Crystal; Space group; Method; Calculated G0W0+SOC direct band gap [eV]; Calculated energy of the minimum direct gap above E_g in G₀W₀ with SO coupling [eV]
BiAlS3; Ama2; G0W0@r2SCAN (with r2SCAN's spin-orbit coupling added); 2.77; 0.32
LiBa4B3N6; Im-3m; G0W0@r2SCAN (with r2SCAN's spin-orbit coupling added); 4.38; 0.62
BiYCa2O6; #14; G0W0@r2SCAN (with r2SCAN's spin-orbit coupling added); 4.55; 0.12
3C-gallium phosphide; -; G0W0@r2SCAN (with r2SCAN's spin-orbit coupling added); 2.86; 0.47
Cd2Zn2Te3Se; C2; G0W0@r2SCAN (with r2SCAN's spin-orbit coupling added); 1.77; 0.00
AlInZnO4; #63; G0W0@r2SCAN (with r2SCAN's spin-orbit coupling added); 4.22; 0.18
Cs2Mg2Te3; C2/m; G0W0@r2SCAN (with r2SCAN's spin-orbit coupling added); 3.35; 0.06
MgTiN2; R-3m; G0W0@r2SCAN; 2.51; 1.18